First-principles data

crystal	case	method	remark	log10 of the forward rate constant in s⁻¹ at 200 °C	log10 of the forward rate constant in s⁻¹ at 300 °C	log10 of the forward rate constant in s⁻¹ at 400 °C
reaction Ir(MeCp)(cod)* → Ir(cod)* + (MeCp)* on Ir(211) precovered with 1.1 (MeCp) per nm²	1.82 nm² cell, cod: 1,5-cyclooctadiene	harmonic transition-state theory on RPBE//rev-vdW-DF2	an adsorbate's ring lies on the surface, and has nearly left its metal; may be too fast, as any rise to the separated fragments isn't counted	9.0	9.7	10.2
the reaction Mo((CH3)3CN)2Cl2* → Mo((CH3)3CN)Cl2* + (CH3)3CN* on Mo(110) precovered with 9.1 CO per nm²	1.75 nm² cell	harmonic transition-state theory on optB88-vdW//rev-vdW-DF2	the same calculation in rev-vdW-DF2 missed its lab check on clean surfaces' barriers; the surface itself rearranges; the layer rearranges into a higher form than its reference, and a lower one may exist; it may split as it lands; a ligand has nearly left the adsorbed molecule; the barrier may be far too high, as the path may not begin at the reactant's lowest pose; only an estimate, as no saddle converged; may be too fast, as any rise to the separated fragments isn't counted	-2.6	0.4	2.5